{"compound": "ScInGaAl2N5", "space_group": "C2221", "method": "r²SCAN+rVV10", "remark": "doubtful: it includes the strain energy of another functional's geometry", "energy relative to the composition-weighted average of In2GaAl2N5 and Sc2GaAl2N5 in their I-4m2 forms [meV per atom]": -8.994}